{"formula": "ordered Ta₀.₃₇₅Nb₀.₆₂₅Co", "sg": "#8", "xc": "DFT (PBEsol)", "N(E) within ~0.4 eV of E_F [states/eV per atom]": 0.762, "mixing enthalpy with respect to Cmcm TaCo and Cmcm NbCo [meV/atom]": 0.339}